With r2SCAN-D4//ωB97X-D3(BJ), we obtain for gaseous MoCl2(PMe3)⁻ (sextet, anion of: dichloro(trimethylphosphine)molybdenum) (remark: the doublet is spin-contaminated, so the true gap may differ much; a ground state's spin is unsure) an electronic energy of the doublet state relative to the sextet state of 0.43 eV.